- Mg2GaAl2 (001) [P2/m], 6.9-Å-thick slab: r2SCAN electronic DOS in a window of about ±0.2 eV centered on the Fermi energy 0.373 states/eV per atom
- TiMn2O6 [P-31m]: PET-OMat-S (machine-learned potential) (remark: not the ground state) C44 141.2 GPa, Voigt-Reuss-Hill Poisson ratio ν_VRH 0.254, isotropic aggregate VP 8.814 km/s, transverse elastic wave velocity in the polycrystal 5.059 km/s, Debye temperature ΘD from the average sound velocity 779.9 K